Within r²SCAN+rVV10, the reaction O-H* + Ta(NMe2)5 → O-Ta(NMe2)4* + HNMe2 (first ligand exchange) on hydroxylated monoclinic-phase ZrO2 (001), bridging OH site density 7.5 per nm² (1.07 nm² cell) (remark: not checked against measurements) is found to have an adsorption energy before reaction (negative if bound) of -1.18 eV, a reaction energy (from the separated reactants to the separated products) of -0.65 eV, a reaction energy (from the separated reactants to the separated products, at the best site found) of -1.72 eV, a reaction energy (from the separated reactants to the adsorbed products, before desorption) of -1.67 eV and a desorption energy of the gaseous product of 1.02 eV.
interstitial H near the interface of orthorhombic HfO2(100) on amorphous Al2O3 (0.7 Å into the orthorhombic HfO2 from interface 1, bonded to 1 O at charge +1, bonded to 2 Hf at charge -1) was studied in HISS (remark: one site in one model; shallow levels aren't counted; its depth differs with its charge), where its stable charge with the Fermi level at the VBM of orthorhombic HfO2 equals 1 e and its stable charge with the Fermi level at the CBM of orthorhombic HfO2 equals -1 e.
A C atom (bonded to 3 H and Ga; one of 3 alike) of intact adsorbed GaMe3 on α-quartz SiO2(10-10) with 7.6 vicinal silanols per nm² (coverage 0.76 per nm²) was studied in r²SCAN ΔSCF on r²SCAN+rVV10 geometries (remark: its lab check passed, but had no case like this), where its core-level C 1s binding energy (from the vacuum level of the adsorbate-free surface, calibrated to one measured line) equals 288.96 eV.
Within PBE0-D3(BJ)//ωB97X-D3(BJ), the gas-phase dissociative electron attachment e⁻ + CoCp(CO)(NCMe) → Co(CO)(NCMe) + Cp⁻ (NCMe: acetonitrile) (remark: not checked against measurements; a ground state's spin is unsure) is found to have a thermochemical threshold energy at 0 K of 0.94 eV.
Within DFT (r2SCAN), an O atom (bonded to 1 In and 3 Zn at 1.90 to 2.28 Å) in amorphous indium-zinc oxide (5:1 In:Zn) (defect-free, quenched sample 3) (remark: such values missed their lab check; a learned potential made the glass) is found to have a quadrupole coupling C_Q of ¹⁷O of 2.03 MHz and a field-gradient asymmetry η of 0.79.
Within r²SCAN+rVV10, the band of the Mo-F stretch of F bonded to Mo (one mode per cell) at the reacting site after the step O-H* + (O)2MoF4* → (O)3MoF3* + HF (earlier: MoF6 binds at O-H and loses F as HF, then the grafted group loses F as HF to another O-H) on hydroxylated α-Al2O3(0001) surface with 15.3 bridging OH groups per nm² (1.4 nm² cell) (remark: such values missed their lab check in r2SCAN+rVV10; the product may have lower forms; less sure, as it couples to atoms that were held) is found to have a harmonic wavenumber of 657 cm-1.
Within PW6B95-D3(BJ) on a saddle from the learned potential OrbMol-v2, the gas-phase reaction HfCpCl3 + Si(OH)3(Si(OH)3) → Hf(Si(OH)3)Cl3 + Si(OH)3(cyclo[CHCHCHCHCH]) (second reactant: a molecular model of an oxygen vacancy, which is an Si-Si bond; surface modeled: silica) (remark: not checked against measurements; DFT didn't confirm this saddle) is found to have a transition-state electronic energy relative to the separated reactants (singlet path, step 1 of 2) of 145.5 kJ/mol and a transition-state electronic energy relative to the separated reactants (singlet path, step 2 of 2) of 140.7 kJ/mol.
the reaction Al(CH3)2Cl* → Al(CH3)Cl* + CH3* on Al/Ni-terminated NiAl(110) precovered with 7.5 Cl per nm² (0.94 nm² cell) was studied in RPBE//rev-vdW-DF2 (remark: only an estimate, as no saddle converged), where its energy of the transition state relative to the gas-phase reactant equals 2.17 eV and its energy of the transition state less that on the clean surface, both relative to the gas equals 2.11 eV.
The (111) surface of TaN (space group Fm-3m) (17.8 Å slab, cut between atomic planes 1.27 Å apart, with Ta outermost on one side and N on the other, reconstructed in a cell of 3.11 × 5.38 Å, on the side cut with N outermost, for the outermost N atom) was studied in DFT (r2SCAN) (remark: in r2SCAN the structure is unstable, or nearly so, even before it's strained; may depend on the slab's thickness; the slab may have begun to change phase, so it may depend on the thickness; the clean faces are a reconstruction, which may need heat to form; the slab has begun to turn into another phase), where its Bader charge equals -1.48 e and its shortest N-Ta distance equals 1.943 Å.
Within rev-vdW-DF2, Al(C2H5)2Cl* dissociation into Al(C2H5)Cl* and C2H5* on the Al/Ru-terminated RuAl(110) surface (remark: this method missed its lab check) is found to have an activation barrier from the adsorbed reactant of 0.19 eV and an energy of the transition state relative to the gas-phase reactant of -2.16 eV.
a bilayer of boron phosphide on WSSe (S-W-Se from the bottom) sliding from AbA Ba to AbA Cb stacking (sites lettered from the bottom, anions in capitals, strained to a common lattice) was studied in rev-vdW-DF2 (remark: not checked against measurements; sensitive to the choice of valence shells), where its interlayer binding energy (in AbA Cb stacking) equals 22.10 meV/Å², its sliding barrier (out of AbA Cb stacking) equals 24.12 meV per unit cell, its sliding barrier per area (out of AbA Cb stacking) equals 2.685 meV/Å², its sliding barrier (out of AbA Ba stacking) equals 0.61 meV per unit cell and its peak interlayer shear stress (out of AbA Cb stacking) equals 508 MPa.
A Pb dopant on a Zn site (Pb_Zn) in OZn (net spin 1 μB at charge +1 and 0 μB at charge 0) was studied in DFT (r2SCAN) (remark: this method missed its lab check), where its transition level above valence band (+1/0) equals 0.59 eV and its transition level below conduction band (+1/0) equals 0.66 eV.
Within r²SCAN-D4/SMD//B3LYP-D4, H2PO4⁻ attack on a Sn(OH)3-OSn(OH)3 cluster representing SnO2 with Sn–O bond rupture in aqueous medium (3 further explicit waters, etchant at 1 mol/L, a path on which the metal first binds the new group) (remark: this method missed its lab check; rough, as its top isn't a saddle; the metal has fewer neighbors than in many solids, so may react far more easily than its film; the metal may hold too few waters; ωB97M-V's barriers on metals are below measured ones; forms with a further bridge, which can be much lower, were left out) is found to have a log10 of the Eyring rate per bond in s⁻¹ (25 °C, 1 mol/L of etchant) of 5.5.
Within RPBE//rev-vdW-DF2, the reaction Ti(N(CH3)2)2Cl2(g) + 2 SiH3N(CH3)2(g) → TiSi2(s) + 4 CH3NCH2(g) + 4 H2(g) + 2 HCl(g) (remark: this method missed its lab check, putting depositions too far uphill) is found to have an electronic reaction energy of 6.41 eV, a reaction free energy with each gas at 1 bar (200 °C) of 1.35 eV, a reaction free energy with each gas at 1 bar (300 °C) of 0.47 eV and a reaction free energy with each gas at 1 bar (400 °C) of -0.42 eV.
Within RPBE + harmonic transition-state theory on rescaled r²SCAN geometries and vibrations, interstitial I diffusion in orthorhombic RhSi (space group Pnma) (at rest I takes a site of Si and pushes that atom out, in the slowest direction, along [100]) (remark: not checked against measurements; the lowest interstitial has a host atom off its site, which may take a high barrier to reach; the small cell strains the interstitial, raising its energy; the small cell strains the saddle, raising its energy; one saddle of the network is mostly a move of host atoms, with an assumed prefactor; a lower path may have been missed; most of the impurity would be trapped at vacancies, so a measured diffusivity would be lower) is found to have a log10 of the diffusivity in m²/s (100 °C) of -43.4, a log10 of the diffusivity in m²/s (400 °C) of -27.0, a log10 of the diffusivity in m²/s (800 °C) of -19.4, an activation energy of diffusion (Arrhenius slope at 400 °C) of 2.73 eV and a log10 of the diffusion prefactor D0 in m²/s (400 °C) of -6.6.
Within r²SCAN with half a core hole, an O atom (neighbours Zn at 1.89 Å (which has 3 O), In at 2.20 Å (6 O), In at 2.23 Å (6 O), In at 2.25 Å (6 O)) in amorphous mixed oxide of indium, gallium and zinc in the atomic proportions 3:1:1 (defect-free, quenched sample 5, 1 eV broadening, energy scale calibrated to ZnO's measured peak) (remark: such values missed their lab check; a learned potential made the glass) is found to have an onset of the O K-edge absorption (where the cross-section reaches 0.25 Mb) of 532.10 eV, a centroid of the O K-edge absorption (over 528 to 548 eV) of 538.04 eV, a peak energy of the O K-edge absorption (1st of 2 peaks) of 534.5 eV and a peak energy of the O K-edge absorption (2nd of 2 peaks) of 539.2 eV.